r²SCAN gives La$_{3}$Ag$_{2}$Zn$_{7}$ in R$\bar{3}$m a mean Bader atomic volume of lanthanum of 23.4 Å³, a mean Bader atomic volume of silver of 20.4 Å³ and a mean Bader atomic volume of zinc of 18.5 Å³.

r²SCAN predicts that VMo4Rh5 in Pmmm has a spectral width of the indefinite-permittivity range of 0.00 eV and an interband ε$_{2}$ averaged over 800–2500 nm of 40.

r²SCAN predicts that TiO(SO$_{4}$)·H$_{2}$O in P2$_{1}$2$_{1}$2$_{1}$ has a VB1–VB2 splitting of 0.00 eV.

HSE06 gives Li2TcO4 in I-42d a calculated lowest direct bandgap of 1.60 eV.

r²SCAN+rVV10 gives Ag2AuTe5 in No. 12 a calculated band gap with SOC of 0.00 eV.

r²SCAN predicts that Ca2SiS4 in Fddd has a density of states effective mass for electrons of 0.91 m₀, a conduction-band effective DOS at 300 K of 2.2e+19 cm^-3, an energy distance from the lowest conduction band to the next of 0.09 eV, an effective hole mass of 0.96 m₀, an effective hole mass for density of states calculations of 1.4 m₀ and an effective density of states in the valence band at 300 K of 4.3e+19 cm^-3.

r²SCAN gives KCaH3 in Pnma a shortest Ca–H bond length of 2.25 angstrom and a shortest K–H bond length of 2.82 angstrom.

r²SCAN+rVV10 gives Cs$_{3}$Rb$_{4}$NaI$_{8}$ in R$\bar{3}$m a mean Bader atomic volume of cesium of 40.9 Å³, a mean Bader atomic volume of rubidium of 31.2 Å³, a mean Bader atomic volume of sodium of 12.7 Å³ and a mean Bader atomic volume of iodine of 64.5 Å³.

r²SCAN gives Sn$_{2}$(PO$_{4}$)$_{2}$(SO$_{4}$) in Cc a mass density of 3.68 g/cc.

r²SCAN predicts that Mg2TiCo5B2 in P4/mbm has a wavelength of the reflectance dip of 420 nm and a minimum reflectance of the dip of 45 %.

r²SCAN+rVV10 shifted to the HSE06 gap predicts that Tl$_{4}$PbTe$_{3}$ in I4/mcm has a refractive index extrapolated to infinite wavelength of 4.40, a high-frequency dielectric constant of 19.3, a real refractive index (589 nm) of 5.92, a double refraction at long wavelengths of 0.048, a Δn at 589 nm of 0.251 and an E$_{onset}$ (direct absorption, α = 1/μm) of 1.13 eV.

r²SCAN predicts that La$_{2}$Ga$_{3}$Al$_{5}$ in Ibam has a K$_{0}$ of 75 GPa.

r²SCAN predicts that AuSc3N2 in P63/mmc has a mean Bader atomic volume of gold of 27.5 Å³, a mean Bader atomic volume of scandium of 9.7 Å³ and a mean Bader atomic volume of nitrogen of 14.4 Å³.

r²SCAN gives Sc$_{4}$Mg$_{5}$Ag$_{2}$ in P2/m (remark: elastically unstable) a 11 component of the elastic stiffness tensor in Voigt notation of 94.5 GPa, a 12 component of the elastic stiffness tensor in Voigt notation of 20.0 GPa, a 13 component of the elastic stiffness tensor in Voigt notation of 42.2 GPa, a 22 component of the elastic stiffness tensor in Voigt notation of 62.0 GPa, a 23 component of the elastic stiffness tensor in Voigt notation of 44.9 GPa and a 33 component of the elastic stiffness tensor in Voigt notation of 101 GPa.

r²SCAN+rVV10 gives CuInIBr$_{3}$ in P1 a VB1–VB2 splitting of 0.01 eV.

r²SCAN gives Pd$_{2}$PtZn$_{4}$ in Cmmm a reflectance at a wavelength of 450 nm of 53 %, a reflectance at a wavelength of 550 nm of 59 %, a reflectance at a wavelength of 633 nm of 69 % and a reflectance at a wavelength of 650 nm of 70 %.

r²SCAN gives Gd$_{2}$Sn$_{2}$O$_{7}$ in Fd$\bar{3}$m a 5p orbital population per Sn atom (occupied states) of 0.9, a VBM-referenced center of mass of the occupied Sn 5p partial DOS of -3.53 eV, a 2p orbital population per O atom (occupied states) of 5.0 and a VBM-referenced center of mass of the occupied O 2p partial DOS of -2.01 eV.

HSE06 predicts that MgSeO$_{3}$·2H$_{2}$O in P2$_{1}$/c has a calculated lowest direct bandgap of 6.48 eV and a calculated band gap with SOC of 6.36 eV.

r²SCAN+U+rVV10 predicts that KNaMnI$_{4}$ in P2$_{1}$/m has an unsigned on-site spin magnetic moment (Mn, w/ SOC) of 4.48 μ_B.

r²SCAN+rVV10 predicts that VTeI in P21/m has a spin splitting between the valence band edges of 0.24 eV and an opposite-spin CBM relative to the overall CBM of 0.66 eV.

r²SCAN gives RbK3Mg2Ge2 in Pm an effective hole mass 6° away from the [10$\bar{1}$] direction of 0.85 m₀, a m$_{h}$* along b of 1.3 m₀ and an effective hole mass 7° away from the [101] direction of 4.8 m₀.

r²SCAN predicts that PbGdF$_{5}$ in C2/c has an enthalpy of formation of -3.6 eV atom⁻¹.

r²SCAN predicts that WMoC$_{2}$ in Imm2 has a Fermi-level density of states of 0.045 per eV per atom.

r²SCAN predicts that Fe2Rh3Pd3 in Pmmm has an electric field gradient V$_{zz}$ at Fe of 1.18 ×10²¹ V/m² and an electric field gradient asymmetry η at the iron nucleus of 0.94.

r²SCAN shifted to the HSE06 gap predicts that BaSbF$_{7}$ in P$\bar{1}$ has an E$_{onset}$ (direct absorption, α = 1/μm) of 6.11 eV, a calculated onset energy in excess of the band gap E$_{g}$ of 0.44 eV, an E$_{onset}$ (direct absorption, α = 10/μm) of 8.22 eV, an α$_{direct}$ at λ = 589 nm of 0.00 per μm and a maximum theoretical PV efficiency for a 0.5-micrometer-thick absorber (direct absorption only) of 0.0 %.

r²SCAN+rVV10 gives NaICl$_{2}$ in R$\bar{3}$m a calculated lowest direct bandgap of 1.50 eV and a calculated band gap with SOC of 1.19 eV.

r²SCAN predicts that Mg$_{4}$Au$_{3}$As in R$\bar{3}$m has an imaginary part of the interband dielectric function at 3 eV of 8.2 and an imaginary part of the interband dielectric function at 5 eV of 4.3.

r²SCAN + spin-orbit coupling predicts that CsCuH$_{2}$F$_{8}$ in C2/m has a spin-orbit-induced spin splitting in the valence band of 0.00 meV, a valence-band spin-splitting constant of 0.00 eV Å, a conduction-band spin splitting of 0.00 meV and a coefficient α of the linear-in-k spin splitting in the conduction band of 0.00 eV Å.

r²SCAN gives HfZrIn2 in Cmmm an electric field gradient V$_{zz}$ at Hf of 15.5 ×10²¹ V/m², an electric field gradient asymmetry η at the hafnium nucleus of 0.12, a Hf quadrupolar coupling magnitude of 1260 MHz, a Hf NQR frequency ν$_{NQR}$ (highest line) of 270 MHz, an electric field gradient V$_{zz}$ at Zr of 5.24 ×10²¹ V/m² and an electric field gradient asymmetry η at the zirconium nucleus of 0.19.

r²SCAN predicts that Ca$_{5}$In$_{2}$ in Ibam has a volume per atom of 33 Å3/atom.

r²SCAN predicts that ZrMn$_{2}$GeC in Cmcm has an electric field gradient V$_{zz}$ at Zr of 9.28 ×10²¹ V/m², an electric field gradient asymmetry η at the zirconium nucleus of 0.15, a Zr quadrupolar coupling magnitude of 39.5 MHz, a Zr NQR frequency ν$_{NQR}$ (highest line) of 11.8 MHz, an electric field gradient V$_{zz}$ at Mn of -5.53 ×10²¹ V/m² and an electric field gradient asymmetry η at the manganese nucleus of 0.77.

r²SCAN predicts that RhZnGe in I4/mmm has an enthalpy of formation of -0.3 eV atom⁻¹.